Simulation summary

tetragonal Ba2AgInO4 in #123 / HSE / ε∞: 4.10 / index of refraction (n): 2.03 / birefringence: 0.070 / reflectance in the transparent region below the gap: 0.115 / electronic contribution to the polarizability: 18.1 Å³ per formula unit
LiAuI4 in P21/c / HSE / ε∞: 6.75 / index of refraction (n): 2.60 / birefringence: 0.563 / reflectance in the transparent region below the gap: 0.197 / electronic contribution to the polarizability: 31.3 Å³ per formula unit